Calculated properties

Task: estimate the PET-MAD-S 1.6 (machine-learned potential) result for a N substitutional on S (next to 3 Nb) in NbWS2Se2 in #156 (1-in-8 replacement) (remark: doubtful: it includes the strain energy of another functional's geometry).
Answer: energy of substitution 0.89 eV

Q: What does PET-MAD-S 1.6 (machine-learned potential) give for ordered Ta0.5Nb0.5C in #166?
A: The V/N is 11.2 A^3/atom.